* Sn3Ge4Si5 in Pm, neutral V_Si defect (site 5 of 5), 24-atom supercell, elemental reference states: HSE06 (remark: doubtful: it includes the strain energy of another functional's geometry) defect formation energy 1.9 eV
* CoFeSb4 in P2/m, (110) surface, 11.2 Å thick film: HSEsol net magnetization 0.3 μB per atom
* CoIr4 in I4/m: HSE06 calculated bandgap 0.0 eV
* Ti2WSi2 in P4/mbm: HSE06 (remark: doubtful: it includes the strain energy of another functional's geometry) formation energy from the elements -0.7 eV/atom
* Sn6Nb6Sr in P6/mmm, neutral V_Sn defect (site 3 of 3), 26-atom supercell, elemental reference states: SevenNet-0 (machine-learned potential) defect formation energy 2.6 eV
* Sr6GeN2 in C2/m: PBEsol bulk elastic modulus 32 GPa
* AlFe4Si3 in P4/mmm, Zn_Al defect, substitution level 1/4: PBEsol substitution energy 1.4 eV
* cupric molybdate-III, As_Cu defect, substitution level 1/4: HSE06 (remark: not the ground state; doubtful: it includes the strain energy of another functional's geometry) substitution energy 0.7 eV
* Ag3Pd2Mg4 in P-3m1, (10-10) surface, 7.8 Å thick film: r²SCAN specific surface energy 1.2 J/m²
* BiPd4As3 in Imm2, (010) surface, 12.0 Å thick film: r²SCAN WF 5.1 eV
* HoNaRb2F6 in I4/m: PBEsol0 calculated largest energy gap near the Fermi level 8.005 eV, calculated energy gap between occupied and unoccupied states 8.005 eV, maximum site-projected spin moment 3.931 μB
* AlCuSeTe in Cc, (010) surface, 4.1 Å thick film: HSE06 specific surface energy 0.3 J/m²
* MnCrVSi in F-43m, (110) surface, 8.0 Å thick film: PBEsol (remark: doubtful) N(E) within ~0.2 eV of E_F 0.905 states/eV per atom, spin polarization near the Fermi level -8.66 %, maximum site-projected spin moment 2.088 μB
* PdZrSrTe3 in P2_1/m, Sn_Pd defect, substitution level 1/4: HSE06 calculated energy gap between occupied and unoccupied states 0.000 eV
* Cu2FeSc8 in C2/m, (110) surface, 8.9 Å thick film: PBEsol WF 3.3 eV
* YSO in Cmce, (110) surface, 7.7 Å thick film: PBEsol conduction band minimum below the vacuum level 2.6 eV
* FeCd4OSe4 in I-4: PBEsol formation energy from the elements -0.5 eV/atom
* Ta3MoRh2Co2 in Fmm2: GAM formation energy from the elements -0.1 eV/atom
* RbVCl6 in C2/m, (010) surface, 6.9 Å film: HSE06 (remark: doubtful: it includes the strain energy of another functional's geometry) specific surface energy 0.0 J/m²
* inverse spinel NiFe2O4 in Imma, neutral O vacancy (next to 2 Fe and 2 Ni), 28-atom cell: r²SCAN net spin magnetic moment per cell 46 μB, maximum site-projected spin moment 4.074 μB
* triclinic cupric tungstate, (100) surface, 13.9 Å thick film: r²SCAN (remark: not the ground state) net magnetization 0.2 μB per atom
* α-TiCl3 in R-3, sheet, 1 layer: rev-vdW-DF2 WF 5.4 eV
* CoRuSc6 in I4/mmm, (100) surface, 8.9 Å thick film: PBEsol mean nearest-neighbor separation 2.709 Å, distance between the top and bottom atomic planes of the slab 6.687 Å, shortest nearest-neighbor distance 2.482 Å
* NiFr2Cl6 in Fm-3m, (110) surface, 10.9 Å thick film: PBEsol specific surface energy 0.1 J/m²
* Sc4Fe2Si3Ge in Cm: MACE-MPA-0 (machine-learned potential) bulk elastic modulus 105 GPa
* TaZr2SiC4 in P3m1, (11-20) surface, 8.5 Å thick film: PBEsol specific surface energy 1.7 J/m²
* ordered PbS0.2Te0.8 in R-3m, (11-20) surface, 6.7 Å thick film: PBEsol (remark: doubtful) WF 4.4 eV
* Rh2MnZr in Fm-3m, (110) surface, 4.4 Å thick film: r²SCAN WF 4.0 eV
* double perovskite WCdBa2O6, Ga_Cd defect, substitution level 1/4: r²SCAN substitution energy 1.0 eV
* layered lithium niobite: AM05 calculated largest energy gap near the Fermi level 2.038 eV, calculated energy gap between occupied and unoccupied states 1.631 eV
* K2GeCl6 in I4/m, neutral H_i defect, 36-atom supercell, elemental reference states: r²SCAN defect formation energy 0.9 eV
* Rb2AgNiF6 in Fm-3m, (110) surface, 8.9 Å film: r²SCAN WF 5.9 eV